Computed values

Task: estimate the r²SCAN result for Au3 Ge4 La2 Pt1 [P-4m2].
Answer: interband ε2 (3 eV) 12 and interband ε2 (5 eV) 7.9

Q: What does r²SCAN give for Zr3Rh [P4/mmm]?
A: The interband ε2 (3 eV) is 13 and the interband ε2 (5 eV) is 9.5.

Q: What does r²SCAN give for VGa [P4/mmm]?
A: The interband ε2 (3 eV) is 17 and the interband ε2 (5 eV) is 8.9.

Q: What does r²SCAN give for B1 N1 Ni1 Sc1 [P4/nmm]?
A: The interband ε2 (3 eV) is 9.6 and the interband ε2 (5 eV) is 6.7.

Task: estimate the r²SCAN result for Ir2 Y3 [R-3].
Answer: interband ε2 (3 eV) 16 and interband ε2 (5 eV) 6.3

Task: estimate the r²SCAN result for Cr1 Ga1 Ru1 Ti1 [F-43m].
Answer: interband ε2 (3 eV) 33 and interband ε2 (5 eV) 9.5

Task: estimate the r²SCAN result for Ge2 Pd2 Sr1 [P4/nmm].
Answer: interband ε2 (0.5 eV) 38, interband ε2 (0.75 eV) 59, interband ε2 (1 eV) 45, interband ε2 (1.25 eV) 26, interband ε2 (1.5 eV) 18 and interband ε2 (2 eV) 9.4

Task: estimate the r²SCAN result for B4 Ba2 Pd5 [C2/m].
Answer: interband ε2 (3 eV) 12 and interband ε2 (5 eV) 5.4

Task: estimate the r²SCAN result for Ga1 Ni5 P2 [Immm].
Answer: interband ε2 (0.5 eV) 82, interband ε2 (0.75 eV) 53, interband ε2 (1 eV) 37, interband ε2 (1.25 eV) 31, interband ε2 (1.5 eV) 22 and interband ε2 (2 eV) 12

Q: What does r²SCAN give for Cu2 Zn1 Zr3 [P4/mmm]?
A: The interband ε2 (3 eV) is 12 and the interband ε2 (5 eV) is 9.3.

Task: estimate the r²SCAN result for Ga5 In4 Sn1 [P4/nmm].
Answer: interband ε2 (3 eV) 9.7 and interband ε2 (5 eV) 2.4

Task: estimate the r²SCAN result for Al2 Cu4 Pd1 [I4/mmm].
Answer: interband ε2 (3 eV) 7.7 and interband ε2 (5 eV) 6.0

Q: What does r²SCAN give for B2 Mo1 V1 [Pmc2_1]?
A: The interband ε2 (3 eV) is 15 and the interband ε2 (5 eV) is 13.

Q: What does r²SCAN give for LaNiPtSb2 [P4/nmm]?
A: The interband ε2 (0.5 eV) is 58, the interband ε2 (0.75 eV) is 47, the interband ε2 (1 eV) is 30, the interband ε2 (1.25 eV) is 18, the interband ε2 (1.5 eV) is 21 and the interband ε2 (2 eV) is 16.

Task: estimate the r²SCAN result for Au4 Ba1 Mg2 Zn1 [R-3m].
Answer: interband ε2 (0.5 eV) 44, interband ε2 (0.75 eV) 34, interband ε2 (1 eV) 27, interband ε2 (1.25 eV) 31, interband ε2 (1.5 eV) 34 and interband ε2 (2 eV) 23

Task: estimate the r²SCAN result for Al2 O1 Ti6 [Fm-3m].
Answer: interband ε2 (0.5 eV) 89, interband ε2 (0.75 eV) 66, interband ε2 (1 eV) 55, interband ε2 (1.25 eV) 26, interband ε2 (1.5 eV) 25 and interband ε2 (2 eV) 16